DFT results

Compound	System	Method	Remark	Fermi level, counted upwards from the conduction band minimum, at which the ion takes two electrons and parts into a neutral O vacancy and a distant ion (charge +1) [eV]
O-site Cl dopant in a-InGaZnO₄ (270 K/ps quench)	on the oxygen site formerly bound to gallium at 1.87 Å, zinc at 2.03 and 2.05 Å and indium at 2.26 Å	HSE06 (relaxed in HSE06)	a learned potential made the glass; not checked against measurements; one site in one model; includes a lasting rearrangement of the glass	0.77